Calculated properties

1. tetragonal germanium oxide, nearest-neighbor N<sub>O</sub>–N<sub>O</sub> pair, charge 0, spin 1, approx. C2h: PBEsol on HSE06 geometries spin population summed over all Ge atoms -0.04 electrons, spin population summed over all N atoms 1.57 electrons, spin population summed over all O atoms 0.46 electrons
2. zinc-blende SiGe, Pd<sub>Si</sub>, ordered alloy, spin-1/2 defect with charge +1, symmetry close to C_3v: HSE06 (remark: sensitive to the k-mesh) spin population summed over all Ge atoms 0.55 electrons, spin population summed over all Pd atoms 0.20 electrons, spin population summed over all Si atoms 0.25 electrons